BLYP predicts that Sc3AlN4 (C2/m) (remark: doubtful: it includes the strain energy of another functional's geometry) has a formation energy of -1.92 eV/atom.
DFT (PBE) gives the Al₂AsGaSb₂(112̄0) surface (P3m1, no. 156) (8.6 Å film) a mean distance to the nearest neighbour of 2.572 Å, a distance between the film's outermost nuclei of 7.280 Å and a shortest distance between two atoms of 2.448 Å.
PBE+D3 gives C₂CdO₆Zn (R3̄, no. 148) an energy of mixing from CdCO3 and ZnCO3 in the R-3c structure of -0.190 meV/atom.
r2SCAN+rVV10 gives a sheet of SnMoS2Se2 (Pm) (2 layers) (remark: doubtful) a work function of 5.78 eV.
In the lab, undoped SiO2 (phase not stated) shows a band gap of 9.0 eV (indirect). HSEsol gives a neutral Si vacancy in silicon(IV) oxide (P6₃22, no. 182) (36-atom cell) a calculated widest gap near the Fermi level of 4.244 eV, a calculated gap between filled and empty levels of 0.337 eV, a net spin moment of the cell of 4 μB and a largest spin moment on one atom of 0.874 μB.
DFT-LDA predicts that substitutional S on the P site (4-fold site) in BInP₂ (R3m, no. 160) (1 in 14) has a density of states within about 0.4 eV of the Fermi level of 0.194 states/eV per atom.
r2SCAN+rVV10 predicts that a sheet of S₂Se₄Sn₃ (R3, no. 146) (2 layers) (remark: doubtful) has an ionization energy of 6.59 eV.
PET-OMAD-S (machine-learned potential) predicts that ordered NbAs₀.₇₅P₀.₂₅ (Cm, no. 8) has a lowest optical phonon at the zone centre (negative if imaginary) of 120.8 cm⁻¹.
vdW-DF-C09 gives the ordered Sn₀.₄Ge₀.₆(100) surface (C2/m, no. 12) (12.5 Å film, hydrogen-capped) (remark: doubtful: it includes the strain energy of another functional's geometry) a surface energy relative to the bulk and H2 molecules of 0.440 J/m².
PBE+D3 gives the GeN₄Si₂(010) surface (P2₁/m, no. 11) (7.4 Å film) an ionization energy of 5.70 eV.
rev-vdW-DF2 predicts that a sheet of AsSe₃Sn (R3̄, no. 148) (2 layers) has a cleavage energy of 0.25 J/m2.
DFT-LDA gives a sheet of gallium monotelluride (under +2.4% of biaxial strain in its plane) an ionization energy of 5.30 eV.
DFT-LDA predicts that the CoPdSi₂(001) surface (P2₁, no. 4) (4.6 Å film) has a density of states at the Fermi level of 0.342 states/eV per atom.
DFT (PBEsol) gives Hf₂MoO₁₀W (Cm, no. 8) a formation energy of -2.58 eV/atom.
DFT (PBE) gives substitutional Pb on the Sc site (site 2 of 2) in CdS₄Sc₂ (I4̄, no. 82) (1 in 10) a substitution energy of 4.04 eV.
rev-vdW-DF2 predicts that a sheet of 3R-niobium(IV) sulfide (R3m, no. 160) (1 layer) has a work function of 6.30 eV.
LAK predicts that CeH₄La (R3̄m, no. 166) (remark: doubtful) has a density of states within about 0.4 eV of the Fermi level of 0.885 states/eV per atom and a spin polarisation near the Fermi level of 66.40 %.
DFT (PBEsol) gives the (100) surface of PdSeS (Pca21) (5.7 Å film) a work function of 4.94 eV.
DFT (PBEsol) predicts that Ba₂O₆TaZr (Fm3̄m, no. 225) has a density of 7.607 g/cm³, a mean distance to the nearest neighbour of 2.203 Å, a lattice constant a of 8.249 Å, a mean distance from Zr to its 6 nearest neighbours of 2.112 Å and a mean distance from Ta to its 6 nearest neighbours of 2.013 Å.
PET-MAD-S 1.6 (machine-learned potential) predicts that SrCaCu2Sb2 (P-3m1) has a volume of 24.7 Å³/atom.
PBE0@PBE predicts that AlGaIn₂O₆ (R3, no. 146) has a calculated band gap of 4.53 eV.
DFT (PBEsol) gives the As₂BGa₂Sb(112̄0) surface (P3m1, no. 156) (7.8 Å film) a surface energy of 0.72 J/m2.
B3LYP gives a neutral Ga-on-In antisite in InGaAlSb3 (Imm2) (30-atom cell) a calculated widest gap near the Fermi level of 1.402 eV and a calculated gap between filled and empty levels of 1.402 eV.
DFT (PBEsol) gives the ditantalum pentoxide(010) surface (Pmmn, no. 59) (6.6 Å film) (remark: doubtful: it includes the strain energy of another functional's geometry) a surface energy of 0.92 J/m2.
DFT-LDA gives In3Ga2P5 (I-4m2) a mean electron effective mass of 0.07 m_e.
DFT (PBE) predicts that the BiLi₂NbO₆(112̄0) surface (R3̄, no. 148) (10.4 Å film) has an ionization energy of 7.01 eV.
r2SCAN+rVV10 gives As substituting for Se (3-fold site) in GeSb2Se2Te2 (R3m) (12.5% As) a calculated gap between filled and empty levels of 0.000 eV.
r2SCAN meta-GGA predicts that the (110) surface of Na3Bi (Fm-3m) (10.7 Å film) (remark: doubtful: it includes the strain energy of another functional's geometry) has a surface energy of 0.38 J/m2.
r2SCAN meta-GGA predicts that Bi substituting for Sn in SnSiO4 (Cmmm) (1 in 4) has a substitution energy of 3.98 eV.
r2SCAN meta-GGA gives the tantalum tetratelluride(100) surface (P4/mcc, no. 124) (19.9 Å film) a work function of 4.81 eV.
WC predicts that Hf substituting for Zr (next to 5 C and 1 N) in Zr2CN (P4/mmm) (16.7% Hf) has a density of states within about 0.4 eV of the Fermi level of 0.257 states/eV per atom.
DFT (PBE) predicts that the ordered Ge₀.₇₅Si₀.₂₅(101̄0) surface (P6₃mc, no. 186) (6.9 Å film, hydrogen-capped) (remark: doubtful: it includes the strain energy of another functional's geometry) has a surface energy relative to the bulk and H2 molecules of 0.265 J/m².